r2SCAN meta-GGA run on Ca3NBi in Pm-3m, with the lattice vectors of Sr3NBi finished: theoretical energy gap = 0.67 eV
DFT-LDA run on AgIn in R-3m, +1% biaxial strain in the (0001) plane finished: electronic DOS in a window of about ±0.2 eV centered on the Fermi energy = 0.346 states/eV per atom, Fermi velocity averaged over the Fermi surface = 11.94 10⁵ m/s
DFT-LDA run on VNbO4 in I-4m2, -0.5% biaxial strain in the (100) plane finished: magnetization M = 0.30 μB/atom
r2SCAN meta-GGA run on Fe2Ni5 in R-3m, -0.75% biaxial strain parallel to (11-20) finished: electronic DOS in a window of about ±0.2 eV centered on the Fermi energy = 0.979 states/eV per atom, spin polarization ratio near the Fermi energy = -72.11 %, maximum local spin moment = 2.779 μ_B